We ran BEEF-vdW on As1 Cu1 Eu1 in P4/nmm, #129 (remark: doubtful: it includes the strain energy of another functional's geometry) and found that its energy relative to the I41md phase is 57.98 meV per atom.
We ran RPA@r²SCAN on Hf1 O4 Pt1 in C2/m, #12 and found that its energy relative to the I41md phase is 166.8 meV per atom.